First-principles data

[optB88-vdW//rev-vdW-DF2] layer of adsorbed C2H5 on aluminum-terminated Ni2Al3 (10-11), supercell area of 1.21 nm² (remark: not checked against measurements): mean formation energy per adsorbate (0.8 per nm², against CH4(g) and H2(g)) = 0.40 eV, mean formation energy per adsorbate (2.5 per nm², against CH4(g) and H2(g)) = 0.44 eV, mean formation energy per adsorbate (3.3 per nm², against CH4(g) and H2(g)) = 0.44 eV, mean formation energy per adsorbate (4.1 per nm², against CH4(g) and H2(g)) = 0.45 eV, mean formation energy per adsorbate (5.0 per nm², against CH4(g) and H2(g)) = 0.56 eV, mean formation energy per adsorbate (5.8 per nm², against CH4(g) and H2(g)) = 0.66 eV
[r2SCAN+rVV10//rev-vdW-DF2] layer of adsorbed CN on the Al/Cu-terminated (101) facet of θ-CuAl2, supercell area of 1.41 nm² (remark: not checked against measurements): mean formation energy per adsorbate (0.7 per nm², against CH4(g), NH3(g) and H2(g)) = 2.56 eV
[r2SCAN+rVV10//rev-vdW-DF2] atomic chlorine adsorbed as a layer on Al-terminated NiAl(100), supercell area of 1.0 nm² (remark: not checked against measurements): mean formation energy per adsorbate (10.0 per nm², against Cl2(g)) = -2.77 eV, mean formation energy per adsorbate (12.1 per nm², against Cl2(g)) = -2.37 eV
[rev-vdW-DF2] P adatom overlayer on Rh(100), supercell area of 1.16 nm² (remark: a forced packing, past saturation): mean formation energy per adsorbate (14.6 per nm², against PH3(g) and H2(g)) = -1.38 eV, mean formation energy per adsorbate (16.3 per nm², against PH3(g) and H2(g)) = -1.15 eV
[r2SCAN+rVV10//rev-vdW-DF2] (110) facet of RuAl, Al/Ru-terminated, with adsorbed C2H5, supercell area of 1.01 nm² (remark: not checked against measurements; the slab's lower magnetic state isn't used): mean formation energy per adsorbate (1.0 per nm², against CH4(g) and H2(g)) = 0.74 eV, mean formation energy per adsorbate (2.0 per nm², against CH4(g) and H2(g)) = 0.68 eV, mean formation energy per adsorbate (3.0 per nm², against CH4(g) and H2(g)) = 0.71 eV, mean formation energy per adsorbate (3.9 per nm², against CH4(g) and H2(g)) = 0.69 eV, mean formation energy per adsorbate (4.9 per nm², against CH4(g) and H2(g)) = 0.96 eV, mean formation energy per adsorbate (5.9 per nm², against CH4(g) and H2(g)) = 1.15 eV
[RPBE//rev-vdW-DF2] layer of adsorbed NH on Al-terminated D0₂₃-ZrAl3(110), supercell area of 1.47 nm² (remark: not checked against measurements): mean formation energy per adsorbate (0.7 per nm², against NH3(g) and H2(g)) = -0.60 eV, mean formation energy per adsorbate (2.0 per nm², against NH3(g) and H2(g)) = -0.59 eV, mean formation energy per adsorbate (4.1 per nm², against NH3(g) and H2(g)) = -0.55 eV, mean formation energy per adsorbate (6.1 per nm², against NH3(g) and H2(g)) = -0.52 eV, mean formation energy per adsorbate (8.2 per nm², against NH3(g) and H2(g)) = -0.49 eV, mean formation energy per adsorbate (10.2 per nm², against NH3(g) and H2(g)) = -0.41 eV
[optB88-vdW//rev-vdW-DF2] Al/Cu-terminated η2-CuAl(001) slab (axes b < c < a) with adsorbed atomic O, supercell area of 1.23 nm² (remark: not checked against measurements; the surface itself rearranges): mean formation energy per adsorbate (8.1 per nm², against O2(g)) = -4.19 eV